Computed values

r²SCAN predicts that Sc4C3 (I-43d) (anion: C) has a ΔE_rxn for hydrolytic decomposition yielding CH4 of -4.17 eV per H₂O.